Computed values

Calculations on an As atom (bonded to 3 H, and to Hf of the surface) of intact adsorbed AsH3 on monoclinic HfO₂ (-111) surface after fluorination (18.3 × 10¹⁴ F atoms/cm²) (coverage 0.76 × 10¹⁴ cm⁻²) with r2SCAN ΔSCF on r2SCAN+rVV10 geometries (remark: its lab check passed, but had no case like this; the surface is metastable, as it has a lower form; its calibration, in a metal, may not carry over; a bond of the surface opens) yield a BE(As 3d5/2) relative to E_vac of the surface prior to adsorption (single-line experimental calibration) of 49.18 eV.